Compound & Space group & System & Method & Nearest-neighbour distance d$_{NN}$ of Hf (neighbour: P), charge +1 [angstrom] & Hf dopant offset from the lattice site at q = +1 [angstrom] & Nearest-neighbour distance d$_{NN}$ of Hf (neighbour: P), charge 0 [angstrom] & Hf dopant offset from the lattice site at q = 0 [angstrom] \\
\hline
cubic InAl$_{3}$P$_{4}$ & #215 & Hf-on-In substitution, alloy with ordered site occupancies & DD-RSH-CAM & 2.50 & 0.02 & 2.51 & 0.01 \\